{"compound": "ordered W0.5Mo0.5O3", "space_group": "Pm, no. 6", "method": "optB88-vdW", "remark": "doubtful", "electron effective mass m* [m₀]": 0.76}
{"compound": "19H-silicon carbide", "system": "biaxially strained by +2.4% in the (0001) plane", "method": "GFN1-xTB (tight binding)", "electron effective mass m* [m₀]": 0.64, "measured": "unstrained SiC (phase not stated): electron mass 0.6 m_e (mean value)"}
{"compound": "SnTi2SiO8", "space_group": "Cmm2, no. 35", "method": "DFT (PBE)", "electron effective mass m* [m₀]": 1.54}
{"compound": "AlB5N6", "space_group": "P-62m, no. 189", "system": "+1.5% strain applied along the [1-100] axis", "method": "GFN1-xTB (tight binding)", "remark": "doubtful", "electron effective mass m* [m₀]": 1.23}
{"compound": "ZrBr4", "space_group": "P2/c", "system": "-1.5% biaxial strain in the (001) plane", "method": "optB86b-vdW", "remark": "doubtful", "electron effective mass m* [m₀]": 2.49}
{"compound": "SrCaTiSnO6", "space_group": "Pmmm", "system": "at 2.5 GPa", "method": "GLLB-SC", "remark": "doubtful", "electron effective mass m* [m₀]": 2.26}
{"compound": "3C-gallium phosphide", "method": "PW91", "electron effective mass m* [m₀]": 0.09, "measured": "electron mass 0.25 m_e (n-type, cyclotron mass, B along [100], pulsed-field cyclotron resonance)"}
{"compound": "Ba3In2O6", "space_group": "I4/mmm, no. 139", "system": "biaxially strained by -2.4% in the (100) plane", "method": "DFT (PBE)", "electron effective mass m* [m₀]": 0.32}
{"compound": "Mg2TiGeO6", "space_group": "R3", "system": "+1.6% uniaxial strain along [0001], other dimensions held", "method": "DFT-LDA", "electron effective mass m* [m₀]": 1.25}
{"compound": "KCaCO3F", "space_group": "P-6m2", "system": "+1% biaxial strain in the (0001) plane", "method": "revTPSS", "electron effective mass m* [m₀]": 0.61}
{"compound": "Na2HCl", "space_group": "R-3m, no. 166", "method": "DFT-LDA", "electron effective mass m* [m₀]": 0.50}
{"compound": "Au2BiSbSe4", "space_group": "Cc, no. 9", "method": "PBE+D4", "electron effective mass m* [m₀]": 0.35}
{"compound": "aluminum niobate (AlNbO4)", "space_group": "P-4m2, no. 115", "system": "keeping the ScNbO4 lattice", "method": "DFT (PBE)", "remark": "doubtful", "electron effective mass m* [m₀]": 0.69}
{"compound": "W2Mo2S7Se", "space_group": "P3m1, no. 156", "system": "biaxially strained by -2% in the (0001) plane", "method": "DFT (PBEsol)", "electron effective mass m* [m₀]": 0.52}
{"compound": "SrSnBr4", "space_group": "P4/nmm", "system": "at 2 GPa", "method": "optB88-vdW", "electron effective mass m* [m₀]": 0.48}
{"compound": "ordered Ge0.5Si0.5O2", "space_group": "Fmmm, no. 69", "system": "12 GPa", "method": "DFT (PBEsol)", "electron effective mass m* [m₀]": 0.59}